Computed values

Calculations on CaGeIrO₆ (P3̄1c) with r2SCAN and HSE06 yield a strongest infrared line wavenumber of 507 cm-1, an absolute infrared intensity of the most intense band of 3861 km/mol, a total infrared absorption intensity of 8150 km/mol and a maximum polar LO phonon wavenumber of 722 cm-1.
Calculations on Ca₂O₂Se₂Sn (C2/m) with r2SCAN yield a strongest infrared line wavenumber of 370 cm-1, an absolute infrared intensity of the most intense band of 1037 km/mol, a total infrared absorption intensity of 4316 km/mol and a maximum polar LO phonon wavenumber of 632 cm-1.
Calculations on aragonite (calcium carbonate) with r2SCAN yield a strongest infrared line wavenumber of 1481 cm-1, an absolute infrared intensity of the most intense band of 1155 km/mol, a total infrared absorption intensity of 3204 km/mol and a maximum polar LO phonon wavenumber of 1601 cm-1.
With r2SCAN, we obtain for AlCdCuS₃ (Cm) a strongest infrared line wavenumber of 470 cm-1, an absolute infrared intensity of the most intense band of 437 km/mol, a total infrared absorption intensity of 1878 km/mol and a maximum polar LO phonon wavenumber of 502 cm-1.
Calculations on akimotoite (MgSiO3) (R-3) with r2SCAN yield a strongest infrared line wavenumber of 586 cm-1, an absolute infrared intensity of the most intense band of 1813 km/mol, a total infrared absorption intensity of 3966 km/mol and a maximum polar LO phonon wavenumber of 949 cm-1.
Calculations on Cd₇MgTe₈ (F4̄3m) with r2SCAN+rVV10 and r2SCAN yield a strongest infrared line wavenumber of 141 cm-1, an absolute infrared intensity of the most intense band of 1561 km/mol, a total infrared absorption intensity of 2192 km/mol and a maximum polar LO phonon wavenumber of 256 cm-1.
Calculations on Al₂Cs₂O₇Sb₂ (P3̄m1) with r2SCAN yield a strongest infrared line wavenumber of 710 cm-1, an absolute infrared intensity of the most intense band of 4234 km/mol, a total infrared absorption intensity of 7169 km/mol and a maximum polar LO phonon wavenumber of 1036 cm-1.
Calculations on Cs₃MnO₃ (P1̄) with PBEsol+U yield a strongest infrared line wavenumber of 483 cm-1, an absolute infrared intensity of the most intense band of 1064 km/mol, a total infrared absorption intensity of 3297 km/mol and a maximum polar LO phonon wavenumber of 599 cm-1.
With r2SCAN+rVV10 and r2SCAN, we obtain for AsBiOSr₄ (I4mm) a strongest infrared line wavenumber of 320 cm-1, an absolute infrared intensity of the most intense band of 1336 km/mol, a total infrared absorption intensity of 3031 km/mol and a maximum polar LO phonon wavenumber of 356 cm-1.
With PBEsol+U, we obtain for CuIrF6 (P-1) a strongest infrared line wavenumber of 556 cm-1, an absolute infrared intensity of the most intense band of 588 km/mol, a total infrared absorption intensity of 2090 km/mol and a maximum polar LO phonon wavenumber of 642 cm-1.
With r2SCAN, we obtain for GeLa₂MoO₈ (I4̄) a strongest infrared line wavenumber of 780 cm-1, an absolute infrared intensity of the most intense band of 3445 km/mol, a total infrared absorption intensity of 11005 km/mol and a maximum polar LO phonon wavenumber of 884 cm-1.
With r2SCAN+rVV10 and r2SCAN, we obtain for Ca₆Se₈Zr (Fm3̄m) a strongest infrared line wavenumber of 196 cm-1, an absolute infrared intensity of the most intense band of 3399 km/mol, a total infrared absorption intensity of 4893 km/mol and a maximum polar LO phonon wavenumber of 269 cm-1.
Calculations on AgO₂Y (R3̄m) with r2SCAN yield a strongest infrared line wavenumber of 318 cm-1, an absolute infrared intensity of the most intense band of 1594 km/mol, a total infrared absorption intensity of 2527 km/mol and a maximum polar LO phonon wavenumber of 647 cm-1.
With r2SCAN+U and HSE06, we obtain for Ba₄NiO₈Sb (Cmmm) a strongest infrared line wavenumber of 311 cm-1, an absolute infrared intensity of the most intense band of 1962 km/mol, a total infrared absorption intensity of 10037 km/mol and a maximum polar LO phonon wavenumber of 640 cm-1.
With r2SCAN, we obtain for Li3Zn2SbO6 (C2/m) a strongest infrared line wavenumber of 324 cm-1, an absolute infrared intensity of the most intense band of 1485 km/mol, a total infrared absorption intensity of 7254 km/mol and a maximum polar LO phonon wavenumber of 682 cm-1.
With r2SCAN+U and HSE06, we obtain for ilmenite-type sodium manganese trichloride a strongest infrared line wavenumber of 196 cm-1, an absolute infrared intensity of the most intense band of 339 km/mol, a total infrared absorption intensity of 794 km/mol and a maximum polar LO phonon wavenumber of 279 cm-1.